formula  system  functional  remark  result
a-HfO$_{2}$ with 6.7 F/nm²  reaction MoO2Cl2 → MoO2Cl* + Cl* (with one of the surface's O pulled off it and onto the Mo in the product's settled form), 1.19 nm² cell, gas at 10 Pa  transition-state theory on HSE06-D3(BJ)//r²SCAN+rVV10  r2SCAN+rVV10 missed its lab check on sticking probabilities; includes a rearrangement of the surface; one patch of a glass that a learned potential made; the product can fall back, so it assumes a further step that takes 1 s; the slab has a lower form  log10 of the net rate per site in s⁻¹, ignoring competing reactions (150 °C) 4.0; log10 of the net rate per site in s⁻¹, ignoring competing reactions (250 °C) 3.8; log10 of the net rate per site in s⁻¹, ignoring competing reactions (350 °C) 2.9; log10 of the net rate per site in s⁻¹, ignoring competing reactions (450 °C) 0.8
bare Mo(110)  reaction [C4H9S]* + InCp → C5H5* + [C4H9S]In (InCp = (cyclopentadienyl)indium) at a full inhibitor layer of butanethiol (bound by BuSH → C4H9S* + ½ H2; 5.9 per nm²), less one molecule per cell,, 1.54 nm² cell  optB88-vdW//r²SCAN+rVV10  not checked against measurements  reaction energy (from the separated reactants to the separated products) 2.03 eV
bare (110) face of tungsten  tetrakis(dimethylamido)hafnium adsorbed on a full inhibitor layer of (dimethylamino)dimethyl(octyl)silane (bound by SiMe2(nOct)(NMe2) → SiC11H26N* + CH3*; 1.3 per nm²), less one molecule per cell,, 1.48 nm² cell, gas at 10 Pa  transition-state theory on rev-vdW-DF2//r²SCAN+rVV10  not checked against measurements; with estimated vibrations  log10 of the equilibrium fractional coverage by the intact molecule, ignoring reactions (250 °C) -6.5
bare TiN(100)  MoOCl4 adsorbed on a full inhibitor layer of 3-hexyne (bound by hexyne → C6H9* + ½ H2; 2.8 per nm²), less one molecule per cell,, 1.78 nm² cell  transition-state theory on optB88-vdW//r²SCAN+rVV10  not checked against measurements; its electronic state is in doubt; with estimated vibrations  Arrhenius activation energy of molecular desorption (400 °C) 4.61 eV; log10 of the rate constant of molecular desorption in s⁻¹ (250 °C) -25.6; log10 of the rate constant of molecular desorption in s⁻¹ (400 °C) -15.6; log10 of the rate constant of molecular desorption in s⁻¹ (550 °C) -9.4
a-SiO$_{2}$ slab with 4.1 surface OH per nm²  reaction C10H23Si* + H2 → C10H24Si + H* at a full inhibitor layer of (dimethylamino)dimethyl(octyl)silane (bound by SiMe2(nOct)(NMe2) + H* → SiC10H23* + C2H7N; 2.8 per nm²), 1.45 nm² cell, gas at 10 Pa  transition-state theory on HSE06-D3(BJ)//r²SCAN+rVV10  r2SCAN+rVV10 missed its lab check on layers' densities and losses; crowded by its periodic images; one patch of a glass that a learned potential made; the reference surface relaxed to a lower form; the slab has a lower form  Arrhenius activation energy of the reaction from the adsorbed state (250 °C) 2.41 eV; log10 of the rate constant of the reaction from the adsorbed state in s⁻¹ (250 °C) -12.3; log10 of the reverse rate constant in s⁻¹ (250 °C) -2.8; log10 of the reaction probability per collision (250 °C) -26.5
Cl(0.5 ML, fourfold hollow)/Cu(100) in a c(2×2) structure  reaction Mo(CO)6 → Mo(CO)5* + CO* (and then CO leaves to the gas), 1.01 nm² cell  optB88-vdW//r²SCAN+rVV10  r2SCAN+rVV10 missed its lab check on barriers  activation barrier (from the adsorbed state) 1.39 eV; transition-state energy (relative to the separated reactants) 0.90 eV
β-Si$_{3}$N$_{4}$(0001) surface terminated with 6.0 Si-H and 6.0 NH groups per nm²  reaction Si-H* + MoF6 → Si-F* + MoHF5, 1.50 nm² cell  HSE06-D3(BJ)//r²SCAN+rVV10  r2SCAN+rVV10 missed its lab check on barriers; includes a rearrangement of the surface; the adsorbed molecule has a nearly broken bond  activation barrier (from the adsorbed state) 3.03 eV
bare Ru(0001)  reaction Hf(NMe2)4 → C8H23HfN4* + H* (by C-H scission; Hf(NMe2)4 = tetrakis(dimethylamido)hafnium) at a full inhibitor layer of phenol (bound by phenol → C6H5O* + ½ H2; 2.5 per nm²), 1.57 nm² cell  r²SCAN+rVV10  not checked against measurements  transition-state energy (relative to the separated reactants) -0.03 eV; activation barrier (from the adsorbed state) 0.90 eV; shift of the transition-state energy by the inhibitor (inhibited less uninhibited surface, each at its best site) 3.55 eV; reaction energy (from the separated reactants to the adsorbed products) -0.77 eV
disordered RuO$_{2}$ layer on Ru(0001), with 3.8 OH per nm² (a model of ruthenium's native oxide)  reaction [C4H9S]* + Ru(EtCp)2 → EtCp* + [C4H9S]Ru(EtCp) (Ru(EtCp)2 = bis(ethylcyclopentadienyl)ruthenium) at a full inhibitor layer of butanethiol (bound by BuSH + OH* → C4H9S* + H2O; 3.8 per nm²), less one molecule per cell,, 1.57 nm² cell  r²SCAN+rVV10  not checked against measurements; from a constrained structure, not a true saddle; its electronic state is in doubt; one patch of a glass that a learned potential made; the reference layer relaxed to a lower form  transition-state energy (relative to the separated reactants) 2.07 eV
amorphous MoO3 with 4.1 OH per nm² (a model of molybdenum's native oxide), carrying the product of Ru(cymene)(chd) → Ru(cymene)* + chd  reaction Ru(cymene)* + H2 → Ru(H2)* + cymene, 1.46 nm² cell, gas at 10 Pa  transition-state theory on r²SCAN+rVV10  not checked against measurements; a lower path may exist; from a constrained structure, not a true saddle; one patch of a glass that a learned potential made; the precursor's own reaction is doubtful; with estimated vibrations  log10 of the reaction probability per collision (250 °C) -11.3
a-Al$_{2}$O$_{3}$ slab with 7.2 surface OH per nm²  reaction SiPh(OMe)3 → SiPh(OMe)2* + OMe* (with one of the surface's OH pulled off it and onto the Si, so that the unit has no bond to the surface; SiPh(OMe)3 = trimethoxy(phenyl)silane), 2.22 nm² cell  optB88-vdW//r²SCAN+rVV10  r2SCAN+rVV10 missed its lab check on barriers; a higher saddle may lie on the way; one patch of a glass that a learned potential made; the slab has a lower form  activation barrier (from the adsorbed state) 1.19 eV; transition-state energy (relative to the separated reactants) -0.64 eV